1. TiNiP (Pnma): r2SCAN meta-GGA net moment 0.0 μB/atom